DFT results

PBE0-D3(BJ) on r2SCAN+rVV10 geometries predicts that one NH3 molecule in a-C:H (36 at.% H, C96H54) (energetically preferred site in one glass model, centered 2.31 Å from the nearest atom of the unperturbed network, closest approach H–H at 2.04 Å) (remark: not checked against measurements; the glass is a bond-switching model; for the intact gas, which may also react with the glass) has an insertion energy (from the gas phase, negative when bound) of -0.33 eV.
HSE06 gives an As dangling bond (backed by one As, one Ga and one In) with S in place of the As near the interface of Al2O3 on As-terminated In0.5Ga0.5As(001) (0.9 Å below the upper Al2O3/As-terminated In0.5Ga0.5As(001) interface (interface 1), in the In0.5Ga0.5As) (remark: one site in one model; not checked against measurements) a passivation reaction energy (negative if exothermic) exchanging atoms with orthorhombic S8 and grey As (Fermi level at mid-gap of In0.5Ga0.5As) of -0.95 eV.
r2SCAN predicts that Ru_i in tetragonal HfO4Si in I41/amd, No. 141 (remark: the spin is unsure; a lower state may be missing) has an unpaired-spin count for q = +4 of 2, an unpaired-spin count for q = +3 of 1, an unpaired-spin count for q = +2 of 0.0, an unpaired-spin count for q = +1 of 1, an unpaired-spin count for q = 0 of 0.0 and an unpaired-spin count for q = -2 of 0.0.
r2SCAN+rVV10 predicts that polar orthorhombic (Pca21) ZrO2 with C on 6.25% of the cation sites (stress-free, one quasi-random Zr30C2O64 cell, single domain, axis 1 the long one and 3 along the polarization as counted from fluorite) (remark: not checked against measurements) has an e33 piezoelectric coefficient of -0.86 C m⁻², an e31 piezoelectric coefficient of -1.24 C m⁻², an e32 piezoelectric coefficient of -1.32 C m⁻², an e15 piezoelectric coefficient of -0.18 C m⁻² and an e24 piezoelectric coefficient of 0.57 C m⁻².
B2GP-PLYP-D3(BJ)//ωB97X-D3(BJ) gives the gas-phase electron–SiF3(O2CH) collision process yielding the SiF2(O2CH)⁺ fragment ion, a neutral F atom and 2 free electrons (remark: not checked against measurements) a 0 K thermochemical limit for the reaction of 14.03 eV.
transition-state theory on r2SCAN+rVV10 (no better than guessing on published processes) predicts that the initial uptake of HfCl4 after the inhibitor HCOOH (100 Pa; a layer with a one-molecule gap in each cell wherever it stays) on bare W(110) versus amorphous SiO2 with 4.1 OH per nm² (precursor at 10 Pa) (remark: this method missed its lab check on sticking probabilities; first steps on ideal surfaces, not a film's selectivity; one patch of a glass that a learned potential made; the slab has a lower form; this approach missed its lab check on selectivity; uptake on SiO2 may be too low; uptake on W(110) is rough) has a log10 of the relative uptake rate on W(110) versus SiO2 at 150 °C of 0.0.
HSE06 predicts that orthorhombic GeLuRh in Pnma, No. 62 (after r2SCAN structural relaxation, unit cell with b < a < c) has an average Fermi velocity of 4.93 ×10⁵ m/s.
rev-vdW-DF2 gives the reaction AlH(acac)* → AlH* + acac* on Al-terminated RuAl(100) (acac: acetylacetonate) (remark: an earlier saddle may be higher; the saddle is mainly another motion than the bond's breaking) a dTS(Al-C), breaking bond of 2.32 Å, an imaginary frequency of the transition state (magnitude, rigid slab) of 46 cm⁻¹, a net adsorbate charge at the transition state from Bader analysis of -1.74 e and a ΔZPE‡ (forward) of -0.05 eV.